First-principles data

formula & space group & functional & result \\
\hline
hexagonal Zr₅Sn₃ & No. 193 & PBEsol & K0 114 GPa \\
monoclinic Li₂NiMn(PO₄)₂ & No. 11 & r²SCAN+U & highest zone-centre vibrational wavenumber excluding the longitudinal-optical (LO) shift 1134 cm-1; fraction of the total IR intensity in the strongest line 19 %; integrated intensity of the strongest infrared band 1625 km/mol per formula unit; total IR intensity per unit volume 58.95 km/mol per Å³ \\
BeCdSi2P4 & I-4 & r2SCAN & modulus of elasticity in shear 56 GPa; tensile modulus 139 GPa \\
GaAlO3 & Pna21 & HSE06 & lattice thermal conductivity along the a axis at room temperature from the Boltzmann transport equation with HSE06 4.52 W/m·K; HSE06 phonon thermal conductivity in the b direction at room temperature from Boltzmann transport theory 3.72 W/m·K; HSE06 lattice thermal conductivity κ_lat in the c direction at room temperature from the phonon Boltzmann equation 4.06 W/m·K; thermal-conductivity-weighted median phonon mean free path at room temperature from HSE06 BTE calculations 28.8 nm; average isotopically pure lattice thermal conductivity at room temperature (BTE, HSE06) 4.14 W/m·K; HSE06-BTE ratio of four-phonon to total scattering for heat-conducting modes at room temperature 8.8 % \\
(10-11)-oriented PuNi3-type YIr₃ surface & - & r2SCAN & work function Φ 3.40 eV \\
orthorhombic Ba₆Bi₃O & No. 36 & PBEsol & formation energy -1.21 eV per atom \\
cubic Ca₆HfO₈ & No. 225 & harmonic phonons in HSE06 (as a correction to r²SCAN's) & HSE06 mean phonon frequency ⟨ω⟩ 308 cm-1; HSE06 zero-point energy 57.2 meV per atom; lowest phonon frequency at zone-boundary wavevectors that double the primitive cell (HSE06, imaginary taken as negative) 86.6 cm-1; HSE06 maximum phonon frequency ω_max 628 cm-1 \\
orthorhombic TmPdGa & No. 62 & r2SCAN & K0 110 GPa \\